Computed values

amorphous Ga-Zn oxide (Ga:Zn = 1:1), O vacancy holding one H (charge 0; as H on metal; the missing O was bonded to 1 Ga and 3 Zn; nearest metals Zn at 1.8 Å, Ga at 1.9 Å, Zn at 1.9 Å, Zn at 2.0 Å and Zn at 3.7 Å); r2SCAN (remark: not checked against measurements; a learned potential made the glass; it may ionize in a larger cell; this form is never the stable one in HSE06); standard deviation of the full EPR spectrum due to In, Ga and H hyperfine splittings: 4.7 mT; square root of the second central moment of the full EPR spectrum due to In, Ga and H hyperfine interactions without the nucleus contributing most: 3.2 mT; fractional spin participation ratio in a supercell of approximately 160 atoms: 0.046
gaseous Co(CF3)(CO)3⁺, doublet, cation of: tricarbonyl(trifluoromethyl)cobalt; ωB97X-D3(BJ); Hirshfeld partial charge on cobalt: 0.28 e; net Hirshfeld charge on the CF3 ligand: -0.02 e; charge per CO ligand (Hirshfeld): 0.25 e; integrated spin density on the Co atom (Hirshfeld partitioning): 1.11; Hirshfeld spin population on the CF3 ligand: -0.10; lowest spin population on any one carbonyl ligand from Hirshfeld analysis: -0.01
surface reaction SiH2CH3_ads → SiHCH3_ads + H_ads on NiSi(010) terminated by both Ni and Si atoms (axis convention b < a < c); r2SCAN+rVV10//rev-vdW-DF2 (remark: the same calculation in rev-vdW-DF2 missed its lab check; a bond is so stretched that an adsorbate may be little more than its pieces; the path may not begin at the reactant's pose; no saddle, as the path falls straight to the products); forward barrier on the proposed reaction coordinate, measured from the adsorbed reactant: 0.09 eV
NbN [P-6m2], Sb on N's site; r2SCAN; Sb Bader charge: -0.62 e; local magnetic moment on Sb: 0 μ_B; V_rel: 21.5 Å3; shortest antimony-niobium distance: 2.45 Å; shortest antimony-nitrogen distance: 2.96 Å
reaction Cu(P(CH3)3)(acac)* → Cu(P(CH3)3)* + acac* on Al-terminated θ-CuAl2(001) precovered with 1.6 acac per nm², 1.83 nm² cell, acac: acetylacetonate; RPBE//rev-vdW-DF2 (remark: the layer rearranges into a higher form than its reference, and a lower one may exist; any barrier to entering the layer is left out; only an estimate, as no saddle converged); ETS relative to the gas-phase reactant: -0.63 eV
reaction CH3OH* → CH3* + OH* on Ru(10-15) precovered with 2.4 Me-amd per nm², 1.69 nm² cell, Me-amd: N,N'-dimethylacetamidinate; harmonic transition-state theory on optB88-vdW//rev-vdW-DF2 (remark: the same calculation in rev-vdW-DF2 missed its lab check on clean surfaces' barriers); log₁₀ of the forward rate constant kf (s⁻¹) at 200 °C: -0.9; log₁₀ of the forward rate constant kf (s⁻¹) at 300 °C: 1.6; log₁₀ of the forward rate constant kf (s⁻¹) at 400 °C: 3.4; lg(k_rev/s⁻¹) at 300 °C, site-normalised, unit coverages: -5.6; log10 of the reactive sticking coefficient at 300 °C, neglecting site blocking by the layer: -8.6
the gas-phase dissociation Ge(NHMe)(NEtMe) → Ge(NEtMe) + NHMe; CCSD(T)//ωB97X-D3(BJ) (remark: not checked against measurements); ΔE_diss(0 K): 3.33 eV
AlN, (Mg_Al–O_N) defect complex, charge +1, spin 1/2, about Cs symmetry, nucleus: Mg with 3 N at 1.98 to 2.21 Å and 1 O at 2.02 Å, part of the defect, 2.21 Å from the atom with the most spin; HSE06 (remark: the isotropic part lacks core polarization); ²⁵Mg isotropic hyperfine coupling constant: 10.4 MHz; ²⁵Mg axial hyperfine parameter b (A∥ = a + 2b): -2.04 MHz
N vacancy decorated with 2 H atoms in the interfacial region of Si3N4 on Si(001), 0.3 Å into the amorphous Si3N4 from interface 1; HSE06 (remark: one site in one model; the defect moves or rebonds away from this site; not checked against measurements); energy released on binding 2 free H atoms at constant charge -1: 6.72 eV; dissociation energy into 2 free H atoms, Fermi level at midgap of Si: 7.67 eV; E_bind (positive = bound) referenced to 2 H atoms in vacuum, EF = EC of Si: 6.72 eV
amorphous In-Ga oxide (In:Ga = 1:5), O atom (of a hydroxyl; neighbours Ga at 1.86 Å (which has 5 O), In at 2.26 Å (6 O); H at 0.982 Å; 0.98 Å from the defect) at interstitial H (charge +1; as a hydroxyl; nearest metals Ga at 2.3 Å, Ga at 2.5 Å, Ga at 2.7 Å, In at 2.9 Å and In at 3.1 Å); HSE06 ΔSCF on r2SCAN geometries (remark: a learned potential made the glass; without the cell's charged background, about 0.2 eV higher per unit of positive charge); O 1s core-level shift (CLS) from the mean O binding energy in the pristine film: 0.70 eV
third transition state for F⁻ attack on the Si-N bond of Si(NH2)3-NH2, a cluster model of Si3N4, in aqueous solution, 2 further explicit waters, etchant at 1 mol/L, associative path; at this point: Si-N breaks; B3LYP-D4/C-PCM; Si-N bond distance (bond to the leaving group): 2.683 Å; imaginary frequency magnitude: 106 1/cm
Hf0.5Zr0.5O2 in the tetragonal P42/nmc structure with Al replacing 3.12% of the cations and H replacing 1.56% of the anions, stress-free, one quasi-random Zr16Hf15AlO63H cell; r2SCAN (remark: the same calculation in r2SCAN+rVV10 missed its lab check; the cell is held, and may deform if free; functionals disagree widely); εr^S (static, mean): 59.7; minimum principal value of the static relative permittivity tensor at fixed strain: 18.0; intermediate principal value of the clamped static dielectric tensor: 61.4; ε_max^S (static, largest principal value): 99.7
alpha-GeSe [Pnma], Pd on Ge's site; DD-RSH-CAM; zero-phonon line (ZPL) for electron capture at q = 0: 0.79 eV; reorganisation energy λ for electron capture by a centre of charge 0: 0.23 eV; average vibrational quantum for electron capture by a centre of charge 0: 20 meV; lower-bound estimate of the Huang–Rhys parameter S for electron trapping in charge state 0: 11.4; classical energy barrier to non-radiative electron capture by the defect in charge state 0: 0.34 eV; luminescence band maximum for radiative capture of an electron by the defect with charge 0: 0.56 eV
freestanding (-111)-oriented monoclinic Hf0.5Zr0.5O2 (P21/c) thin film with a thickness of 6 cation layers, Hf and Zr in alternate planes, bare, doped with 1 Ce for Hf per 44 Å² cell, dopants in the outermost cation layer; one-shot HSE06 on r2SCAN+rVV10 orbitals and geometries (remark: not checked against measurements; the k-mesh can miss a band edge); ionization energy of the surface near the dopants: 7.15 eV; energy from the valence band maximum to the vacuum level at the far face: 7.59 eV; dopant-side electron affinity: 2.30 eV; electron affinity (E_vac − EC), far face: 2.74 eV; theoretical band gap (counting any surface states): 4.85 eV
clean Pt(111) single-crystal surface, ordered monolayer of the amine C4H11N (R-NH2 → RNH2*, R = butyl); optB88-vdW on rev-vdW-DF2 geometries (remark: not checked against measurements; a small difference, which magnifies errors); differential reaction energy per molecule from 3.75 to 4.28 molecules/nm² (negative = favorable): -0.7 eV; differential reaction energy per molecule from 4.28 to 5.00 molecules/nm² (negative = favorable): -1.1 eV
amorphous indium gallium zinc oxide with an atomic ratio of In:Ga:Zn = 1:3:2, O atom (neighbours Ga at 1.84 Å (which has 3 O), Zn at 1.94 Å (4 O), Ga at 2.17 Å (5 O), In at 2.28 Å (5 O); 2.93 Å from the defect) at interstitial H (charge -1; as H on metal; nearest metals Ga at 1.6 Å, Zn at 1.8 Å, Ga at 3.1 Å, In at 3.2 Å and Ga at 3.3 Å); LAK ΔSCF on r2SCAN geometries (remark: not checked against measurements; a learned potential made the glass; usually not the lowest form at this charge; without the cell's charged background, about 0.2 eV higher per unit of positive charge); O 1s core-level shift (CLS) from the mean O binding energy in the pristine film: -0.05 eV
Ge(111) surface covered with adsorbed hydrogen, reaction GaCl3(g) + H* → GaCl2* + HCl(g) (exchange with a surface group; the two bonds swap partners) at a surface Ge atom, 1.25 nm² cell; r2SCAN+rVV10; d_Ga-Ge (new bond, final state): 2.41 Å
the reaction 29/2 ZrSi2(s) + Zr(CH3O)(MeCp)2(CH3)(g) → 1/2 ZrO2(s) + 15 ZrSi(s) + 14 SiC(s) + 10 H2(g); RPBE//rev-vdW-DF2 (remark: this method missed its lab check, putting depositions too far uphill); reaction energy (electronic): -3.07 eV; ΔrG at 200 °C, pi = 1 bar for every gas: -8.85 eV; ΔrG at 300 °C, pi = 1 bar for every gas: -9.62 eV; ΔrG at 400 °C, pi = 1 bar for every gas: -10.38 eV
transition state for the gas-phase protolysis reaction MoCl2I2 + HI → MoClI3 + HCl, triplet path; ωB97X-D3(BJ); H-Cl distance (forming bond): 1.42 Å; Mayer bond index for the forming H-Cl bond: 0.63
α-cristobalite SiO2(101) with 4.9 Si–H per nm², one impact of a neutral 25 eV Ar atom, incident along the normal, on a line that passes 0.66 Å from H 0.8 Å above the top and 1.16 Å from Si 0.5 Å below the top, slab at 0 K, depths below the host's highest atom, negative above it; r2SCAN molecular dynamics (remark: the total energy wasn't well conserved; one trajectory, not a mean); potential energy gain after 218.8 fs: 13.82 eV; potential energy gain after 542.8 fs: 9.05 eV
amorphous Al2O3 with a surface OH density of 7.2 nm⁻², C atom (in a molecule with no bond to the surface; bonded to 3 H and C) of intact adsorbed Pt(MeCp)Me3, coverage 0.90 per nm²; PBEsol ΔSCF on r2SCAN+rVV10 geometries (remark: its lab check passed, but had no case like this; one small patch, and a learned potential made the glass; the surface is metastable, as it has a lower form); C 1s core-level binding energy (CLBE, from the surface's pre-adsorption vacuum level, aligned to one measured peak): 289.57 eV
Si-Si bond oxidation by H2O2 in water (silicon cluster model Si(SiH3)(OH)2-SiH3), 6 further explicit waters, etchant at 1 mol/L, multistep oxidation; PBE0-D3(BJ)/SMD//B3LYP-D4 (remark: this method missed its lab check); Gibbs free energy of the reactant complex relative to the separated reactants at 25 °C: 9.6 kJ mol⁻¹; G(adduct intermediate) − G(separated reactants) at 25 °C: 62.9 kJ mol⁻¹; ΔG(TS2) vs. separated reactants (Si–O formation, Si–Si and O–O scission, H transfer, 25 °C): 74.3 kJ mol⁻¹; Gibbs free energy of the product complex relative to the separated reactants at 25 °C: -514.3 kJ mol⁻¹
aqueous cleavage of the Si-O bond of Si(OSiH3)2(SiH3)-OSiH3 (a cluster model of silicon's native oxide) by H3PO4, 3 further explicit waters, etchant at 1 mol/L, associative path; LC-ωPBE-D3(BJ)/SMD//B3LYP-D4 (remark: this method missed its lab check); free energy of activation ΔG_act (25 °C, max. rise from reactants or any prior minimum): 73.7 kJ mol⁻¹; log10 of the Eyring rate constant per bond (s⁻¹) at 25 °C and 1 M etchant: -0.1
Si, (Bi_Si–Te_Si) defect complex, in its lowest form at each charge; HSE06; algebraically smallest eigenvalue of Pij, the elastic dipole tensor, in the 0 charge state (positive if the crystal expands): 13.6 eV; intermediate principal elastic dipole component, charge 0 (sign convention: positive = expansive): 13.6 eV; largest principal value of the elastic dipole tensor in charge state 0 (positive for lattice expansion): 17.8 eV